Calculated properties

We ran r²SCAN on the SrThCu2Ge2N2(111) surface (P4mm, no. 99) and found that its non-dissociative NH3 adsorption energy with the r2SCAN functional is -1.03 eV. When the CaSn3(0001) surface (R-3m, no. 166) is calculated with r²SCAN, the non-dissociative NH3 adsorption energy with the r2SCAN functional is -0.49 eV. We ran r²SCAN on the (131) surface of Sm2HfN3 (C2/c) and found that its non-dissociative NH3 adsorption energy with the r2SCAN functional is -0.82 eV. When the (010) surface of NaY14Ga3S12 (Cm) is calculated with r²SCAN, the non-dissociative NH3 adsorption energy with the r2SCAN functional is -0.97 eV. When the Y15Ga3TeS11(122) surface (P1, no. 1) is calculated with r²SCAN, the non-dissociative NH3 adsorption energy with the r2SCAN functional is -1.06 eV. When the CrB-type NbB(010) surface is calculated with r²SCAN, the non-dissociative NH3 adsorption energy with the r2SCAN functional is -1.16 eV. When the UZrC2(10-14) surface (R-3m, no. 166) is calculated with r²SCAN, the non-dissociative NH3 adsorption energy with the r2SCAN functional is -0.71 eV. We ran r²SCAN on the W2Mn4Si5(100) surface (Ibam, no. 72) and found that its non-dissociative NH3 adsorption energy with the r2SCAN functional is -1.15 eV. When the La11Se8S8(001) surface (C2, no. 5) is calculated with r²SCAN, the non-dissociative NH3 adsorption energy with the r2SCAN functional is -0.96 eV. When the YMn2Si2(103) surface (I4/mmm, no. 139) is calculated with r²SCAN, the non-dissociative NH3 adsorption energy with the r2SCAN functional is -0.96 eV. We ran r²SCAN on the (121) surface of Sr6PbGeO2 (Cmcm) and found that its non-dissociative NH3 adsorption energy with the r2SCAN functional is -0.68 eV. We ran r²SCAN on the Y3TaN4(31-1) surface (C2/m, no. 12) and found that its non-dissociative NH3 adsorption energy with the r2SCAN functional is -0.78 eV. When the LuTiO3(010) surface (Cc, no. 9) is calculated with r²SCAN, the non-dissociative NH3 adsorption energy with the r2SCAN functional is -1.10 eV. When the Ba5Mg18Ge13(11-20) surface (P-62m, no. 189) is calculated with r²SCAN, the non-dissociative NH3 adsorption energy with the r2SCAN functional is -0.98 eV. When the YSiO(10-14) surface (R-3m, no. 166) is calculated with r²SCAN, the non-dissociative NH3 adsorption energy with the r2SCAN functional is -0.98 eV. We ran r²SCAN on the Li4CaO(001) surface (P4/nmm, no. 129) and found that its non-dissociative NH3 adsorption energy with the r2SCAN functional is -0.58 eV.